Calculated properties

PBEsol run on B4CO4 (I-4), at 10 GPa finished: V/N = 6 Å³ per atom